Computed values

Calculations on AgCuZn$_{2}$ (P4/mmm) with GGA-PBE yield an electronic density of states near the Fermi level (within about 0.2 eV) of 0.255 states/eV per atom and an average Fermi velocity of 11.98 10⁵ m/s. Calculations on HfTiO4 (C2/m) (+6.75% shear strain between [010] and [001]) with GGA-PBE (remark: doubtful: the cells may differ in a second way, such as a distortion that only some of them made, so their differences needn't come from the stated change) yield a mean nearest-neighbour (NN) spacing of 1.958 Å, a d$_{min}$(Ti–first shell) of 1.888 Å and a maximum distance from Ti to its first-shell neighbors of 2.177 Å. With MACE-MPA-0 (machine-learned potential), we obtain for IrCo$_{3}$Si$_{4}$ (R3) a shear modulus (VRH average) of 115.4 GPa, a Hill Young's modulus E$_{H}$ of 300.2 GPa, an elastic constant C$_{11}$ of 396.9 GPa, an elastic constant C$_{12}$ of 165.8 GPa, an elastic constant C$_{13}$ of 176.6 GPa and an elastic constant C$_{33}$ of 435.9 GPa. Calculations on B$_{2}$AsSb (R3m) with LDA yield a calculated band gap of 0.8 eV. Calculations on ordered Ge$_{0.7}$Si$_{0.3}$ (R3m) (under uniaxial strain of -1% in the [11$\bar{2}$0] direction) with PET-OMAD-S (machine-learned potential) yield an elastic strain energy of 0.827 meV/atom and a σ$_{uniaxial}$ (tensile > 0) of -1.181 GPa. Calculations on a two-dimensional (2D) nanosheet of Na$_{2}$H$_{6}$SnSe$_{6}$ with PBE+D3(BJ) yield an ionization energy of 5.3 eV. With HSE, we obtain for Zn4Hg2SeSTe4 (C2) (on the lattice of Cd4Hg2SeSTe4) a calculated lowest direct band-gap energy E$_{dir}$ of 0.690 eV. With PBE+D3(BJ), we obtain for P (Cmce) (at 2 GPa) an electronic density of states near the Fermi level (within about 0.2 eV) of 0.110 states/eV per atom. Calculations on HfTiSe4 (P-3m1) (+3% uniaxial strain along [11-20]) with r²SCAN+D3(BJ) yield an average transverse strain of -0.622 %. In the lab, unstrained Fe0.5Ni0.5 (alloy, Fm-3m) shows an ordered moment of 2.6 μB (for Fe, neutron diffraction and magnetometry). With GGA-PBE, we obtain for NiFe (R$\bar{3}$m) (under biaxial strain of -0.8% in the (0001) plane) an electronic density of states near the Fermi level (within about 0.2 eV) of 0.884 states/eV per atom, an average Fermi velocity of 3.497 10⁵ m/s, a spin polarization near E$_{F}$ of -58.78 %, a largest atomic spin magnetic moment of 2.507 μB and a mean in-plane stress (negative in compression) of -2.925 GPa. With r²SCAN, we obtain for Ti$_{2}$Fe$_{4}$SnC (P4/mmm) (under biaxial strain of -1.2% in the (100) plane) a DOS at the Fermi level of 0.049 states/eV per atom, an elastic strain energy of 4.272 meV/atom and a mean in-plane stress (negative in compression) of -4.952 GPa. With LDA, we obtain for Li$_{2}$H$_{2}$OSe (Pm) a calculated band gap of 2.0 eV. Calculations on rock-salt NaCl (under uniaxial strain of +1.5% in the [111] direction) with PBE+D3 yield an elastic strain energy of 0.471 meV/atom and a σ$_{uniaxial}$ (tensile > 0) of 0.487 GPa. With GGA-PBE, we obtain for AgPdGa6 (P4/mmm) (remark: doubtful) an electronic density of states near the Fermi level (within about 0.2 eV) of 0.313 states/eV per atom. Calculations on MgSnSiO$_{5}$ (Amm2) (under uniaxial strain of +1.6% in the [001] direction) with r²SCAN yield an electron band mass of 0.38 m_e. With mBJ, we obtain for PbSi$_{5}$N$_{8}$ (R$\bar{3}$m) (remark: doubtful) a harmonic mean of the directional hole effective masses of 1.043 m_e.